Within r2SCAN meta-GGA, Al₂Ga₃N₄P in No. 160 is found to have an energy of formation of -0.82 eV per atom.
AlCr₄Mo in No. 216 was studied in revTPSS, where its energy of formation equals -0.03 eV per atom.
Within DFT (PBEsol), YNaPo₂ in No. 166 is found to have an energy of formation of -1.05 eV per atom.
Within LAK, ScInO₃ in No. 160 is found to have an energy of formation of -2.87 eV per atom.
Ni₂NdMgP₂ in No. 164 was studied in r2SCAN meta-GGA (remark: doubtful: it relaxed to a cell whose proportions differ from the given one's by over 8%), where its energy of formation equals -0.96 eV per atom.
Within SevenNet-0 (machine-learned potential), Ca2InGaN2 in P4mm is found to have an energy of formation of -0.61 eV per atom.
Within mBEEF, Ti₇TaN₄ in No. 156 (remark: doubtful: it includes the strain energy of another functional's geometry) is found to have an energy of formation of -1.30 eV per atom.
LaAs in Pm-3m was studied in MACE-MPA-0 (machine-learned potential), where its energy of formation equals -1.23 eV per atom. As measured, LaAs (NaCl structure, Fm-3m) has a formation enthalpy of -73 kcal/mol.
Within DFT (PBEsol), Zn₂CdMgO₄ in No. 25 is found to have an energy of formation of -1.66 eV per atom.
Within r2SCAN meta-GGA, Ni₂SbAsO₈ in No. 44 is found to have an energy of formation of -1.25 eV per atom.
Ca2Al3Ga5 in C222 was studied in optPBE-vdW, where its energy of formation equals -0.37 eV per atom.
Within WC, HfCa₆S₈ in No. 225 (remark: doubtful: it includes the strain energy of another functional's geometry) is found to have an energy of formation of -2.23 eV per atom.
wurtzite mercury sulfide was studied in DFT (PBEsol) (remark: doubtful), where its energy of formation equals -0.22 eV per atom. Experimentally, HgS (P3121) has a formation enthalpy of -58.16 kJ/mol (298 K, red form).
GaLiPdBa in No. 160 was studied in SevenNet-0 (machine-learned potential), where its energy of formation equals -0.56 eV per atom.
Within r2SCAN meta-GGA, K₂H₄SnS₂O₁₀ in No. 2 is found to have an energy of formation of -1.54 eV per atom.
Zn4N in Pm-3m was studied in DFT-LDA (remark: doubtful: it includes the strain energy of another functional's geometry), where its energy of formation equals 0.34 eV per atom.
Within DFT-LDA, Ni₅CoSi₆ in No. 25 is found to have an energy of formation of -0.57 eV per atom.
silicon monotelluride in No. 36 (optimized starting from the Cmc2_1 phase) was studied in RPA@r2SCAN, where its energy of formation equals -0.04 eV per atom.
Within r2SCAN meta-GGA, Ir₃Hf₂Y₂ in No. 166 is found to have an energy of formation of -1.02 eV per atom.
ZnCo₂Hf₂ in No. 127 was studied in PET-OMat-S (machine-learned potential), where its energy of formation equals -0.34 eV per atom.
Ni₃PtFe₄ in No. 12 was studied in WC (remark: doubtful: it includes the strain energy of another functional's geometry), where its energy of formation equals -0.11 eV per atom.
Within r2SCAN meta-GGA, VNiSb₂ in No. 194 is found to have an energy of formation of -0.08 eV per atom.
TlAlAu₂Ti₂ in No. 115 was studied in MS1, where its energy of formation equals -0.42 eV per atom.
Within PET-MAD-S 1.6 (machine-learned potential), MgHfZrAg in P4mm is found to have an energy of formation of -0.08 eV per atom.